alpha-mercury sulfide, +1% biaxial strain parallel to (0001)
functional: rev-vdW-DF2
E_strain: 0.462 meV/atom
mean in-plane stress σ∥ (positive = tensile): 0.320 GPa

Au2Ga2Te3Se (C2), -3.6% biaxial strain in the (001) plane
functional: DFT-r2SCAN
E_strain: 17.96 meV/atom
mean in-plane stress σ∥ (positive = tensile): -2.858 GPa

antiperovskite Sr3PbO (Pm-3m), +1% biaxial strain parallel to (110)
functional: r2SCAN+rVV10
E_strain: 1.871 meV/atom
mean in-plane stress σ∥ (positive = tensile): 1.099 GPa

Ga2NAs (P3m1), +1% biaxial strain parallel to (11-20)
functional: DFT-HSE06
E_strain: 1.317 meV/atom
mean in-plane stress σ∥ (positive = tensile): 1.771 GPa

PtNiGe2Si2 (R-3m), uniaxial ε_[0001] = +2.4%, ε⊥ = 0
functional: MACE-MPA-0 (machine-learned potential)
E_strain: 5.386 meV/atom
uniaxial stress (+ tensile, − compressive): 4.362 GPa

stannite-type Cu2HgSnS4, [110] axis strained uniaxially by +1%
functional: r2SCAN+SOC
E_strain: 0.492 meV/atom
uniaxial stress (+ tensile, − compressive): 0.742 GPa

BaCaF2 (R-3m), +0.8% uniaxial strain along [11-20]
functional: DFT-r2SCAN
E_strain: 0.235 meV/atom
uniaxial stress (+ tensile, − compressive): 0.351 GPa

L12 Pd3Sn (Pm-3m), +1.2% biaxial strain parallel to (001)
functional: DFT-r2SCAN
E_strain: 2.769 meV/atom
mean in-plane stress σ∥ (positive = tensile): 2.320 GPa

Al3B2As5 (Imm2), +3% biaxial strain in the (100) plane, other dimensions held
functional: DFT-PBEsol
E_strain: 23.63 meV/atom
mean in-plane stress σ∥ (positive = tensile): 6.294 GPa

YbNi4Cd (F-43m), -3% biaxial strain parallel to (111)
functional: DFT-r2SCAN
E_strain: 22.75 meV/atom
mean in-plane stress σ∥ (positive = tensile): -9.283 GPa

alpha-WSnO4, +1.5% biaxial strain parallel to (100)
functional: DFT-HSE06
E_strain: 3.394 meV/atom
mean in-plane stress σ∥ (positive = tensile): 2.599 GPa

Fr2WOCl5 (I4mm), +2% biaxial strain parallel to (001)
functional: PET-MAD-S 1.6 (machine-learned potential)
E_strain: 0.830 meV/atom
mean in-plane stress σ∥ (positive = tensile): 0.253 GPa

AgAlO2 (P63/mmc), +0.75% uniaxial strain along [1-100]
functional: DFT-PBEsol
E_strain: 0.441 meV/atom
uniaxial stress (+ tensile, − compressive): 1.999 GPa

CaO2 (Pna21), -2% biaxial strain in the (001) plane
functional: DFT-r2SCAN
E_strain: 5.134 meV/atom
mean in-plane stress σ∥ (positive = tensile): -3.344 GPa

Hg3SSe2 (P3m1), uniaxial ε_[11-20] = -2.4%, ε⊥ = 0
functional: PET-MAD-S 1.6 (machine-learned potential)
E_strain: 3.542 meV/atom
uniaxial stress (+ tensile, − compressive): -1.640 GPa

BaPbLu4O8 (Amm2), -3% biaxial strain parallel to (001)
functional: CHGNet 0.3.0 (machine-learned potential)
E_strain: 14.91 meV/atom
mean in-plane stress σ∥ (positive = tensile): -5.604 GPa